DFT results

r²SCAN+rVV10 predicts that Sc4TiVNi6 (space group C2/m) has an average DOS within approximately ±0.4 eV of the Fermi level of 0.736 states/eV per atom.